First-principles data

r2SCAN+rVV10 run on ZnBe2SeS2 (space group Cmc21, no. 36) finished: mean atomic volume = 17 Å3/atom
r2SCAN+rVV10 run on Ba2Sb (space group I4/mmm, no. 139) finished: mean atomic volume = 43 Å3/atom
DFT-HSE06 run on Ba3Hf2TaNbO12 (space group Cmmm) finished: mean atomic volume = 14 Å3/atom
DFT-HSE06 run on LaInAsN (space group P63mc, no. 186) finished: mean atomic volume = 23 Å3/atom
DFT-r2SCAN run on LiVMo2S6 (space group P63/mcm, no. 193) finished: mean atomic volume = 18 Å3/atom
HSE06+D3 run on B15AsN16 (space group C2/m) finished: mean atomic volume = 10 Å3/atom
DFT-r2SCAN run on ZrTa2N4 (space group Cmcm, no. 63) finished: mean atomic volume = 11 Å3/atom
DFT-r2SCAN run on Fe3Co3B2Te (space group P42/mcm, no. 132) finished: mean atomic volume = 12 Å3/atom
DFT-r2SCAN run on Mo4ZnSnB4 (space group I-42m) finished: mean atomic volume = 13 Å3/atom
DFT-r2SCAN run on Sr4Zn3Si3O13 (space group P-43n, no. 218) finished: mean atomic volume = 16 Å3/atom
r2SCAN+U run on Ba4Fe3Cr(SO4)8 (space group P1) finished: mean atomic volume = 14 Å3/atom
DFT-r2SCAN run on FeCo4As4 (space group I4/m, no. 87) finished: mean atomic volume = 15 Å3/atom